Computed values

We ran DFT-r2SCAN on germanium at the antimony position in BaSb2B2O7 (R32, No. 155) (1 in 8) and found that its ΔE_sub is 0.56 eV. When ZnTiO3 (Cmc21) is calculated with DFT-PBEsol, the cell volume per atom is 10.5 Å3/atom. When LiMgLa2Rh2Si4 (C222, No. 21) is calculated with HSE03, the D(E) averaged from about 0.4 eV below to about 0.4 eV above EF is 0.511 states/eV per atom, the largest normal-mode wavenumber at the simulation cell's Brillouin-zone center is 465.8 cm^-1 and the mixing energy relative to MgLaRhSi2 and LiLaRhSi2 in the I-4m2 structure is 14.24 meV atom⁻¹. When LaPdGaAl2 (Imm2) is calculated with DFT-r2SCAN, the cell length a is 4.325 Å, the lattice constant b is 4.405 Å, the length of lattice vector c is 10.64 Å, the ρ_calc is 6.043 g/cm³, the mean nearest-neighbor separation is 2.644 Å and the minimum distance between any two atoms is 2.469 Å. When the (100) face of VPt2Pd6 intermetallic (Fmmm, No. 69) (3.8 Å film) is calculated with MS-PBEl, the WF is 4.90 eV. We ran DFT-PBEsol on Ba4Ir3RhSb4F4 (I-42m) and found that its D(E) averaged from about 0.4 eV below to about 0.4 eV above EF is 0.450 states/eV per atom and its mixing energy relative to BaRhSbF and BaIrSbF in the P4/nmm structure is -0.577 meV atom⁻¹. We ran DFT-r2SCAN on a neutral cobalt vacancy in Mn2CoPtNi2Al2 (P-4m2, No. 115) (32-atom cell, from the pure elements) (remark: doubtful: it includes the strain energy of another functional's geometry) and found that its ΔEf is 1.13 eV. When the (100) face of CaMgAg5 intermetallic (I-4m2, No. 119) (7.1 Å film) is calculated with DFT-r2SCAN, the WF is 4.00 eV. When the (001) face of CaMg4Au2 intermetallic (P4_2/mnm, No. 136) (4.4 Å film) is calculated with DFT-PBEsol, the surface energy is 0.91 J m-2. When a neutral N vacancy (site 1 of 3) in Ta4WC2N3 (P3m1) (40-atom cell, from the pure elements) is calculated with DFT-r2SCAN, the ΔEf is 4.42 eV. When W2P3 (tungsten phosphide) (C2/m, No. 12) is calculated with PET-OMAD-S (machine-learned potential), the frequency of the lowest Γ-point optical mode (negative values denote imaginary frequencies) is 103.1 cm^-1. When Ga substituting for Si in Ag3SiTe4 (I-42m) (1 in 5) is calculated with DFT-HSE06, the ΔE_sub is -0.24 eV. We ran DFT-PBEsol on RbAgCl3 (C2/c) and found that its E_f is -1.06 eV/atom. We ran DFT-PBEsol on MgLaIr2Ge2 (magnesium lanthanum iridium germanide) (P-3m1, No. 164) and found that its D(E) averaged from about 0.2 eV below to about 0.2 eV above EF is 0.669 states/eV per atom. We ran r²SCAN+rVV10 on gold at the aluminum position in B1 AlN (1 in 16) and found that its net spin magnetisation per cell is 2 μB and its largest local spin magnetic moment μ_spin is 0.791 μB. When the (11-20) face of TaCoNiSi3 (tantalum cobalt nickel silicide) (R3m, No. 160) (9.6 Å film) is calculated with DFT-r2SCAN, the mean nearest-neighbor separation is 2.297 Å, the vertical distance between the film's topmost and bottommost nuclei is 7.840 Å and the minimum distance between any two atoms is 2.244 Å.